Relaxed structures from a DFT study of interstitial F at the Lomer edge dislocation in Ge (Fd-3m)

They can include metastable forms and reference structures, such as a clean host or a free molecule. Learned potentials proposed many of the starting structures, and made any amorphous part.

The defect in the dipole's cell (FGe560), relaxed in r2SCAN:
561
Lattice="19.962 -20.1924 -2.0262 19.9653 20.1924 1.9898 0 0 16.0607" pbc="T T T"
Ge 33.398 -0.524 -0.059
Ge 20.045 -18.036 -0.018
Ge 18.165 -16.552 -0.019
Ge 22.149 -16.593 -0.022
Ge 20.492 -12.271 -0.02
Ge 24.501 -12.274 -0.025
Ge 16.593 -12.206 -0.016
Ge 12.659 -12.084 -0.013
Ge 26.568 -10.851 -0.026
Ge 10.644 -10.763 -0.01
Ge 14.665 -10.764 -0.015
Ge 18.565 -10.789 -0.017
Ge 22.501 -10.82 -0.023
Ge 8.641 -6.774 -0.007
Ge 12.639 -6.773 -0.012
Ge 16.519 -6.608 -0.016
Ge 20.397 -6.488 -0.022
Ge 24.428 -6.451 -0.026
Ge 28.548 -6.323 -0.035
Ge 32.669 -6.31 -0.033
Ge 10.64 -5.478 -0.009
Ge 6.774 -5.267 -0.007
Ge 14.507 -5.267 -0.012
Ge 18.357 -5.055 -0.018
Ge 22.338 -5.031 -0.021
Ge 26.397 -4.955 -0.021
Ge 34.808 -4.926 0.015
Ge 30.599 -4.812 -0.034
Ge 9.395 -1.314 -0.01
Ge 11.888 -1.314 -0.009
Ge 5.633 -0.824 -0.003
Ge 15.651 -0.822 -0.015
Ge 1.6 -0.746 0.001
Ge 19.689 -0.745 -0.018
Ge 23.738 -0.69 -0.02
Ge 37.492 -0.695 -0.022
Ge 27.862 -0.561 -0.013
Ge 19.677 -19.445 1.988
Ge 22.334 -15.159 1.986
Ge 18.357 -15.132 1.988
Ge 20.394 -13.699 1.986
Ge 24.423 -13.74 1.983
Ge 16.522 -13.577 1.991
Ge 10.641 -9.426 1.997
Ge 14.664 -9.423 1.992
Ge 18.565 -9.395 1.99
Ge 22.503 -9.368 1.984
Ge 26.57 -9.347 1.982
Ge 30.609 -9.337 1.98
Ge 8.626 -8.105 2
Ge 12.657 -8.104 1.995
Ge 16.591 -7.979 1.992
Ge 20.493 -7.915 1.987
Ge 24.502 -7.918 1.983
Ge 28.58 -7.832 1.981
Ge 10.64 -4.176 1.998
Ge 6.864 -3.905 2
Ge 14.417 -3.906 1.995
Ge 18.168 -3.638 1.988
Ge 22.152 -3.595 1.985
Ge 26.266 -3.484 1.982
Ge 34.788 -3.374 1.976
Ge 30.562 -3.311 1.979
Ge 8.867 -2.602 1.997
Ge 12.414 -2.604 1.999
Ge 5.185 -2.221 2.003
Ge 16.095 -2.219 1.993
Ge 20.048 -2.154 1.99
Ge 24.07 -2.113 1.986
Ge 37.094 -2.123 1.972
Ge 28.26 -2.001 1.982
Ge 32.652 -1.743 1.977
F 31.053 -0.523 1.978
Ge 8.273 1.969 2.002
Ge 13.014 1.969 1.995
Ge 4.103 2.11 2.005
Ge 17.186 2.11 1.992
Ge 21.212 2.154 1.988
Ge 25.17 2.215 1.985
Ge 36.057 2.222 1.973
Ge 28.852 2.592 1.978
Ge 32.387 2.597 1.98
Ge 10.642 3.238 1.998
Ge 6.3 3.493 2.001
Ge 14.986 3.492 1.996
Ge 19.104 3.598 1.993
Ge 23.094 3.637 1.99
Ge 26.851 3.901 1.982
Ge 34.38 3.911 1.977
Ge 30.617 4.176 1.979
Ge 8.62 7.825 1.999
Ge 12.671 7.826 1.997
Ge 16.751 7.919 1.995
Ge 20.76 7.919 1.99
Ge 24.66 7.982 1.985
Ge 28.593 8.108 1.982
Ge 10.644 9.334 1.998
Ge 14.682 9.344 1.996
Ge 18.75 9.371 1.994
Ge 22.687 9.401 1.987
Ge 26.586 9.428 1.985
Ge 24.727 13.585 1.985
Ge 20.847 13.706 1.992
Ge 16.809 13.752 1.998
Ge 22.888 15.136 1.989
Ge 18.905 15.164 1.996
Ge 34.807 -4.926 3.938
Ge 20.045 -18.036 3.995
Ge 22.149 -16.593 3.993
Ge 18.17 -16.545 3.998
Ge 20.493 -12.271 3.994
Ge 24.501 -12.274 3.991
Ge 16.593 -12.206 3.999
Ge 12.659 -12.083 4.001
Ge 26.568 -10.851 3.99
Ge 10.643 -10.762 4.005
Ge 14.665 -10.763 4
Ge 18.565 -10.789 3.998
Ge 22.501 -10.82 3.992
Ge 8.641 -6.773 4.007
Ge 12.639 -6.772 4.002
Ge 16.519 -6.608 3.999
Ge 20.397 -6.488 3.994
Ge 24.428 -6.451 3.991
Ge 28.548 -6.323 3.997
Ge 32.669 -6.31 3.989
Ge 10.64 -5.478 4.005
Ge 6.774 -5.267 4.007
Ge 14.507 -5.267 4.003
Ge 18.357 -5.055 3.996
Ge 22.338 -5.03 3.993
Ge 26.398 -4.955 3.986
Ge 30.598 -4.812 3.992
Ge 9.395 -1.314 4.005
Ge 11.888 -1.314 4.006
Ge 5.633 -0.824 4.011
Ge 15.651 -0.823 4
Ge 1.601 -0.746 4.012
Ge 19.689 -0.746 3.997
Ge 23.738 -0.69 3.992
Ge 37.492 -0.696 3.967
Ge 27.862 -0.561 3.978
Ge 33.399 -0.524 4.011
Ge 7.861 0.553 4.009
Ge 13.422 0.553 4.003
Ge 3.756 0.692 4.012
Ge 17.53 0.692 3.999
Ge 21.579 0.746 3.996
Ge 25.628 0.816 3.992
Ge 35.622 0.828 3.99
Ge 29.388 1.312 3.991
Ge 31.865 1.331 4.005
Ge 10.645 4.774 4.006
Ge 6.435 4.956 4.009
Ge 14.854 4.955 4.003
Ge 18.919 5.032 3.999
Ge 22.899 5.055 3.995
Ge 26.747 5.267 3.987
Ge 34.478 5.273 3.984
Ge 30.61 5.48 3.987
Ge 8.592 6.306 4.007
Ge 12.695 6.307 4.005
Ge 16.827 6.451 4.002
Ge 20.86 6.49 3.998
Ge 24.736 6.61 3.992
Ge 28.613 6.777 3.989
Ge 32.608 6.777 3.985
Ge 14.682 10.85 4.004
Ge 18.746 10.824 4.001
Ge 22.684 10.796 3.995
Ge 26.584 10.768 3.992
Ge 24.657 12.213 3.993
Ge 16.747 12.279 4.002
Ge 20.755 12.276 3.998
Ge 12.669 12.366 4.004
Ge 19.075 16.609 3.999
Ge 23.074 16.555 3.997
Ge 21.192 18.037 3.995
Ge 19.676 -19.443 6.003
Ge 22.334 -15.159 6.001
Ge 18.359 -15.128 6.005
Ge 20.396 -13.697 6.002
Ge 24.423 -13.74 5.999
Ge 16.525 -13.571 6.01
Ge 10.641 -9.424 6.012
Ge 14.664 -9.422 6.007
Ge 18.566 -9.394 6.004
Ge 22.502 -9.368 6
Ge 26.568 -9.35 6.001
Ge 30.609 -9.337 5.996
Ge 8.625 -8.104 6.015
Ge 12.657 -8.103 6.01
Ge 16.592 -7.978 6.007
Ge 20.493 -7.915 6.002
Ge 24.502 -7.919 5.999
Ge 28.576 -7.837 6
Ge 10.641 -4.176 6.013
Ge 6.865 -3.906 6.015
Ge 14.418 -3.906 6.011
Ge 18.172 -3.638 6.003
Ge 22.159 -3.596 6
Ge 26.277 -3.493 5.995
Ge 34.947 -3.505 5.979
Ge 30.617 -3.246 5.984
Ge 8.868 -2.602 6.013
Ge 12.415 -2.603 6.014
Ge 5.186 -2.221 6.018
Ge 16.097 -2.219 6.008
Ge 20.052 -2.153 6.005
Ge 24.078 -2.109 6.001
Ge 37.138 -2.107 5.981
Ge 28.25 -1.969 5.993
Ge 32.99 -1.965 5.993
Ge 8.273 1.969 6.016
Ge 13.014 1.969 6.01
Ge 4.103 2.11 6.02
Ge 17.185 2.11 6.006
Ge 21.209 2.154 6.003
Ge 25.166 2.218 5.996
Ge 36.063 2.231 5.99
Ge 28.836 2.605 5.986
Ge 32.388 2.63 5.998
Ge 10.642 3.238 6.013
Ge 6.301 3.494 6.016
Ge 14.985 3.493 6.011
Ge 19.103 3.598 6.008
Ge 23.091 3.638 6.004
Ge 26.839 3.912 6
Ge 34.39 3.924 5.999
Ge 30.604 4.188 6.002
Ge 8.62 7.825 6.015
Ge 12.671 7.826 6.012
Ge 16.751 7.919 6.01
Ge 20.76 7.919 6.005
Ge 24.66 7.982 5.999
Ge 28.592 8.109 5.996
Ge 10.644 9.334 6.013
Ge 14.682 9.344 6.01
Ge 18.75 9.371 6.008
Ge 22.687 9.401 6.001
Ge 26.586 9.428 5.999
Ge 24.727 13.585 6
Ge 20.847 13.706 6.005
Ge 16.808 13.752 6.006
Ge 22.888 15.136 6.002
Ge 18.904 15.164 6.001
Ge 20.044 -18.037 8.012
Ge 22.148 -16.593 8.008
Ge 18.168 -16.547 8.011
Ge 20.494 -12.269 8.011
Ge 24.5 -12.275 8.008
Ge 16.597 -12.199 8.015
Ge 12.659 -12.079 8.017
Ge 26.567 -10.852 8.007
Ge 10.643 -10.759 8.02
Ge 14.666 -10.76 8.015
Ge 18.569 -10.785 8.013
Ge 22.502 -10.82 8.008
Ge 8.642 -6.774 8.023
Ge 12.64 -6.773 8.018
Ge 16.521 -6.608 8.015
Ge 20.399 -6.488 8.009
Ge 24.432 -6.45 8.006
Ge 28.562 -6.309 8.003
Ge 32.662 -6.309 8
Ge 10.641 -5.478 8.021
Ge 6.775 -5.267 8.023
Ge 14.508 -5.267 8.018
Ge 18.359 -5.055 8.012
Ge 22.34 -5.03 8.008
Ge 26.404 -4.954 8.004
Ge 34.816 -4.953 7.996
Ge 30.612 -4.774 7.998
Ge 9.395 -1.314 8.02
Ge 11.888 -1.314 8.022
Ge 5.632 -0.824 8.026
Ge 15.651 -0.823 8.015
Ge 1.599 -0.747 8.028
Ge 19.688 -0.746 8.012
Ge 23.734 -0.691 8.008
Ge 37.486 -0.692 7.991
Ge 27.844 -0.551 8.002
Ge 33.384 -0.547 7.999
Ge 7.861 0.552 8.024
Ge 13.422 0.553 8.018
Ge 3.755 0.692 8.027
Ge 17.53 0.693 8.014
Ge 21.576 0.747 8.011
Ge 25.614 0.825 8.007
Ge 35.614 0.83 7.995
Ge 29.369 1.325 7.998
Ge 31.863 1.331 7.998
Ge 10.644 4.774 8.021
Ge 6.435 4.956 8.024
Ge 14.854 4.955 8.018
Ge 18.918 5.032 8.014
Ge 22.898 5.056 8.01
Ge 26.743 5.274 8.006
Ge 34.481 5.282 8.004
Ge 30.606 5.491 8.005
Ge 8.592 6.306 8.022
Ge 12.695 6.306 8.02
Ge 16.826 6.451 8.017
Ge 20.859 6.491 8.013
Ge 24.731 6.614 8.009
Ge 28.608 6.784 8.008
Ge 32.608 6.782 8.001
Ge 14.684 10.847 8.02
Ge 18.747 10.824 8.015
Ge 22.684 10.796 8.009
Ge 26.583 10.77 8.006
Ge 24.657 12.214 8.007
Ge 16.747 12.278 8.011
Ge 20.755 12.276 8.011
Ge 12.672 12.363 8.018
Ge 19.092 16.595 8.012
Ge 23.077 16.552 8.011
Ge 21.198 18.038 8.009
Ge 19.676 -19.443 10.02
Ge 22.333 -15.16 10.017
Ge 18.358 -15.128 10.018
Ge 20.396 -13.697 10.016
Ge 24.422 -13.742 10.013
Ge 16.525 -13.571 10.019
Ge 10.642 -9.425 10.029
Ge 14.664 -9.422 10.023
Ge 18.567 -9.394 10.022
Ge 22.504 -9.367 10.015
Ge 26.572 -9.345 10.012
Ge 30.609 -9.336 10.01
Ge 8.626 -8.104 10.031
Ge 12.658 -8.103 10.026
Ge 16.593 -7.978 10.023
Ge 20.495 -7.914 10.018
Ge 24.504 -7.918 10.014
Ge 28.584 -7.826 10.011
Ge 10.641 -4.176 10.028
Ge 6.865 -3.906 10.031
Ge 14.418 -3.906 10.026
Ge 18.172 -3.638 10.019
Ge 22.16 -3.596 10.016
Ge 26.277 -3.491 10.013
Ge 34.945 -3.493 10.007
Ge 30.614 -3.241 10.01
Ge 8.868 -2.602 10.028
Ge 12.415 -2.603 10.03
Ge 5.186 -2.221 10.034
Ge 16.097 -2.219 10.023
Ge 20.052 -2.153 10.02
Ge 24.078 -2.108 10.017
Ge 37.14 -2.106 10.002
Ge 28.248 -1.965 10.013
Ge 32.977 -1.96 10.007
Ge 8.272 1.968 10.032
Ge 13.014 1.968 10.026
Ge 4.103 2.11 10.035
Ge 17.185 2.11 10.022
Ge 21.209 2.154 10.018
Ge 25.163 2.22 10.016
Ge 36.06 2.226 10.004
Ge 28.84 2.607 10.008
Ge 32.383 2.61 10.01
Ge 10.642 3.237 10.029
Ge 6.3 3.493 10.031
Ge 14.985 3.492 10.026
Ge 19.102 3.598 10.023
Ge 23.089 3.64 10.02
Ge 26.838 3.911 10.013
Ge 34.385 3.915 10.007
Ge 30.61 4.186 10.01
Ge 8.621 7.825 10.031
Ge 12.671 7.825 10.028
Ge 16.751 7.918 10.026
Ge 20.76 7.918 10.02
Ge 24.657 7.985 10.015
Ge 28.588 8.117 10.012
Ge 10.645 9.333 10.029
Ge 14.683 9.342 10.026
Ge 18.75 9.37 10.022
Ge 22.685 9.403 10.017
Ge 26.582 9.433 10.015
Ge 24.728 13.584 10.016
Ge 16.823 13.739 10.024
Ge 20.852 13.702 10.021
Ge 22.891 15.135 10.018
Ge 18.912 15.162 10.02
Ge 20.044 -18.036 12.029
Ge 22.149 -16.593 12.024
Ge 18.17 -16.545 12.024
Ge 20.492 -12.271 12.026
Ge 24.5 -12.275 12.02
Ge 16.593 -12.206 12.03
Ge 12.659 -12.083 12.033
Ge 26.567 -10.852 12.017
Ge 10.643 -10.762 12.036
Ge 14.665 -10.763 12.03
Ge 18.565 -10.789 12.028
Ge 22.5 -10.821 12.022
Ge 8.642 -6.774 12.039
Ge 12.64 -6.772 12.034
Ge 16.521 -6.608 12.03
Ge 20.399 -6.487 12.025
Ge 24.432 -6.45 12.021
Ge 28.562 -6.309 12.02
Ge 32.662 -6.309 12.017
Ge 10.641 -5.478 12.036
Ge 6.775 -5.267 12.039
Ge 14.508 -5.267 12.034
Ge 18.359 -5.055 12.028
Ge 22.341 -5.03 12.024
Ge 26.404 -4.954 12.021
Ge 34.816 -4.953 12.018
Ge 30.612 -4.774 12.022
Ge 9.395 -1.314 12.036
Ge 11.888 -1.314 12.037
Ge 5.632 -0.824 12.042
Ge 15.651 -0.823 12.03
Ge 1.599 -0.747 12.045
Ge 19.688 -0.746 12.027
Ge 23.735 -0.691 12.025
Ge 37.487 -0.692 12.014
Ge 27.844 -0.551 12.023
Ge 33.385 -0.547 12.014
Ge 7.861 0.552 12.04
Ge 13.422 0.553 12.033
Ge 3.755 0.692 12.043
Ge 17.53 0.693 12.03
Ge 21.576 0.748 12.027
Ge 25.614 0.825 12.025
Ge 35.614 0.83 12.012
Ge 29.369 1.325 12.019
Ge 31.863 1.331 12.022
Ge 10.645 4.773 12.036
Ge 6.435 4.955 12.039
Ge 14.854 4.955 12.034
Ge 18.919 5.032 12.03
Ge 22.898 5.056 12.027
Ge 26.743 5.274 12.019
Ge 34.481 5.282 12.01
Ge 30.606 5.491 12.014
Ge 8.592 6.305 12.037
Ge 12.695 6.305 12.035
Ge 16.827 6.45 12.033
Ge 20.859 6.491 12.029
Ge 24.732 6.614 12.022
Ge 28.607 6.784 12.017
Ge 32.608 6.782 12.013
Ge 14.683 10.847 12.034
Ge 18.75 10.82 12.031
Ge 22.686 10.795 12.026
Ge 26.584 10.77 12.024
Ge 24.657 12.214 12.024
Ge 16.75 12.273 12.032
Ge 20.757 12.275 12.028
Ge 12.671 12.366 12.035
Ge 19.093 16.595 12.03
Ge 23.077 16.552 12.027
Ge 21.199 18.039 12.026
Ge 19.677 -19.445 14.035
Ge 22.334 -15.159 14.032
Ge 18.357 -15.132 14.036
Ge 20.394 -13.699 14.032
Ge 24.423 -13.741 14.028
Ge 16.522 -13.577 14.038
Ge 10.642 -9.426 14.043
Ge 14.664 -9.423 14.038
Ge 18.565 -9.396 14.036
Ge 22.502 -9.368 14.029
Ge 26.567 -9.35 14.024
Ge 30.609 -9.337 14.024
Ge 8.626 -8.105 14.046
Ge 12.657 -8.104 14.041
Ge 16.591 -7.979 14.038
Ge 20.493 -7.916 14.033
Ge 24.502 -7.919 14.028
Ge 28.576 -7.837 14.022
Ge 10.641 -4.176 14.044
Ge 6.865 -3.905 14.046
Ge 14.418 -3.905 14.041
Ge 18.172 -3.638 14.034
Ge 22.16 -3.595 14.031
Ge 26.277 -3.493 14.03
Ge 34.947 -3.505 14.035
Ge 30.617 -3.246 14.035
Ge 8.868 -2.602 14.043
Ge 12.415 -2.603 14.045
Ge 5.186 -2.221 14.05
Ge 16.097 -2.219 14.038
Ge 20.052 -2.153 14.036
Ge 24.078 -2.108 14.033
Ge 37.137 -2.106 14.024
Ge 28.25 -1.969 14.032
Ge 32.99 -1.964 14.021
Ge 8.272 1.968 14.047
Ge 13.014 1.969 14.041
Ge 17.185 2.11 14.037
Ge 21.209 2.154 14.035
Ge 25.166 2.218 14.035
Ge 36.063 2.231 14.017
Ge 28.836 2.605 14.031
Ge 32.388 2.63 14.023
Ge 10.642 3.237 14.044
Ge 6.3 3.493 14.047
Ge 14.985 3.492 14.042
Ge 19.103 3.598 14.038
Ge 23.091 3.638 14.036
Ge 26.839 3.912 14.025
Ge 34.39 3.924 14.015
Ge 30.604 4.189 14.017
Ge 8.62 7.825 14.044
Ge 12.671 7.825 14.042
Ge 16.752 7.917 14.04
Ge 20.761 7.918 14.037
Ge 24.66 7.982 14.032
Ge 28.592 8.109 14.029
Ge 10.645 9.333 14.044
Ge 14.683 9.342 14.041
Ge 18.751 9.369 14.04
Ge 22.688 9.4 14.034
Ge 26.586 9.428 14.031
Ge 24.728 13.585 14.032
Ge 16.823 13.739 14.04
Ge 20.852 13.702 14.037
Ge 22.89 15.136 14.035
Ge 18.911 15.162 14.038
Ge 4.103 2.11 14.051
Ge 13.422 0.553 16.048
Ge 17.53 0.693 16.045
Ge 21.579 0.746 16.042
Ge 25.628 0.816 16.041
Ge 35.622 0.828 16.017
Ge 29.389 1.312 16.027
Ge 31.866 1.332 16.015
Ge 14.854 4.955 16.049
Ge 18.919 5.032 16.045
Ge 22.9 5.055 16.043
Ge 26.747 5.267 16.037
Ge 34.478 5.273 16.031
Ge 30.611 5.48 16.032
Ge 16.827 6.451 16.048
Ge 20.86 6.49 16.045
Ge 24.736 6.61 16.04
Ge 28.613 6.777 16.036
Ge 32.609 6.777 16.03
Ge 14.684 10.846 16.048
Ge 18.747 10.824 16.047
Ge 22.685 10.796 16.041
Ge 26.584 10.768 16.038
Ge 24.658 12.213 16.039
Ge 20.756 12.276 16.045
Ge 19.091 16.596 16.048
Ge 23.076 16.553 16.043
Ge 21.198 18.039 16.043
Ge 7.861 0.553 16.055
Ge 3.756 0.692 16.058
Ge 10.645 4.774 16.052
Ge 6.435 4.956 16.054
Ge 8.592 6.306 16.052
Ge 12.695 6.306 16.05
Ge 16.747 12.278 16.053
Ge 12.672 12.363 16.051
